Q: What does HSE06 ΔSCF on r2SCAN+rVV10 geometries give for a B atom (bonded to 4 H and B; 1.8 Å above the adsorbate-free surface's top heavy atom) of intact adsorbed B2H6 on bare monoclinic HfO2(001) (coverage 0.95 per nm²) (remark: its lab check passed, but had no case like this; the surface is metastable, as it has a lower form; at best metastable, as a reacted form is lower; a bond of the surface opens)?
A: The binding energy E_b of the boron 1s level with respect to the vacuum level of the surface without adsorbates (calibrated to one measured line) is 196.29 eV.